First-principles data

- HfZrNb$_{4}$C$_{2}$N$_{4}$ [C2/m]: r²SCAN average distance from Zr to its 6 nearest neighbors 2.273 Å, average distance from Hf to its 6 nearest neighbors 2.239 Å
- HfZrTi6O16 [Pmmm]: r²SCAN average distance from Zr to its 6 nearest neighbors 2.077 Å
- HfZrGeTiO$_{8}$ [P2]: GGA-PBE average distance from Zr to its 6 nearest neighbors 2.087 Å, average distance from Ge to its 6 nearest neighbors 1.944 Å
- HfZrTi$_{4}$N$_{6}$ [Pm]: GGA-PBEsol average distance from Zr to its 6 nearest neighbors 2.209 Å, average distance from Hf to its 6 nearest neighbors 2.173 Å
- HfZrTi2S8 [P2]: GGA-PBE average distance from Zr to its 6 nearest neighbors 2.557 Å, average distance from Hf to its 6 nearest neighbors 2.540 Å
- Ti$_{2}$ZrVO$_{8}$ [C222]: GGA-PBE average distance from Zr to its 6 nearest neighbors 2.079 Å
- Zr$_{3}$TiTe$_{8}$ [P2/m]: PBE+D3(BJ) average distance from Zr to its 6 nearest neighbors 2.870 Å
- Pb$_{4}$HfZrSn$_{2}$O$_{12}$ [Amm2]: GGA-PBEsol average distance from Zr to its 6 nearest neighbors 2.085 Å
- ZrTi$_{2}$N$_{3}$ [P2/m]: GGA-PBEsol average distance from Zr to its 6 nearest neighbors 2.202 Å
- Y2HfZrO7 [Imma]: GGA-PBE average distance from Zr to its 6 nearest neighbors 2.092 Å
- Sr$_{4}$Hf$_{2}$ZrSnO$_{12}$ [P2/m]: GGA-PBEsol average distance from Zr to its 6 nearest neighbors 2.080 Å, average distance from Sn to its 6 nearest neighbors 2.068 Å